r2SCAN gives Fe2SiB2 (#65) a formation energy of -0.13 eV per atom. r2SCAN predicts that ZrTaGa4 (Pmmm) has a formation energy of -0.39 eV per atom. r2SCAN gives KTi9Nb3Al2Sn2Bi2 (#12) a formation energy of -0.32 eV per atom. r2SCAN predicts that Na2USiO6 (#2) has a formation energy of -2.87 eV per atom. r2SCAN+rVV10 predicts that Hg2SnS4 (#82) has a formation energy of -0.31 eV per atom. r2SCAN+rVV10 predicts that NaLaOTe (P4/nmm) has a formation energy of -2.42 eV per atom. HSE06 predicts that CaTa2O4 (#57) has a formation energy of -2.76 eV per atom. r2SCAN predicts that Ba4Zn2O (P4/nmm) has a formation energy of -0.76 eV per atom.